Calculations on ruthenium interstitial migration in anatase (titanium dioxide) (path: the lowest for long-range travel, charge +4) with r2SCAN (remark: a rival form or path lies close; the supercell may bias an open shell's anisotropy; it may have changed its form; not checked against measurements) yield a migration barrier at -2% biaxial strain in the (001) plane of 0.964 eV.

With r²SCAN+rVV10, we obtain for SiF₄ on an a-HfO₂ slab with a surface density of 6.7 F per nm² (non-dissociative adsorption, θ = 0.84 nm⁻²) (remark: not checked against measurements; one small patch, and a learned potential made the glass; the surface is metastable, as it has a lower form; a bond of the surface opens) an adsorption energy (negative if bound) of -1.09 eV.

With r²SCAN on r²SCAN+rVV10 geometries, we obtain for reacted BF3 (split into BF2 (on N and Si) and F (on Si)) on clean β-Si₃N₄(0001) surface (adsorbed at an areal density of 0.67/nm²) (remark: the surface is metastable, as it has a lower form; other products may be lower) a shift of the vacuum level by the adsorbate (relative to the adsorbate-free surface) of 0.01 eV.

Calculations on a •N≡Ga3 dangling bond with the N replaced by S, near the interface of HfO₂ on GaN(0001) (d = 1.2 Å into GaN, interface 2: N-polar GaN(000-1)/HfO₂) with HISS (remark: one site in one model; shallow levels aren't counted) yield a stable charge across the gap of GaN of 0.00 e.